First-principles data

Task: estimate the r2SCAN+rVV10 result for stannite Cu2MgSnS4(001) surface.
Answer: surface energy 0.5 J/m²

Q: What does PBEsol+DMFT at 600 K with a fixed double counting give for TiCr2Al (Fm-3m, no. 225) (double counting: fixed, bands: pbesol, kelvin: 600)?
A: The magnetic ions' share of the states at the poorer edge of the gap by DMFT, taken as 0 if there is no gap or a wide band sets it is 0.00 %.